Calculated properties

Sr2PaCmO6 (P21/c, no. 14) was studied in r2SCAN, where its ΔHf equals -3.5 eV per atom.
Ca4P2Te (C2/m, no. 12) was studied in HSE06, where its ΔHf equals -1.4 eV per atom.
KAgY2Se4 (Imma, no. 74) was studied in r2SCAN, where its ΔHf equals -1.7 eV per atom.
Within r2SCAN, SrMgTiO4 (Pnma, no. 62) is found to have a ΔHf of -3.1 eV per atom.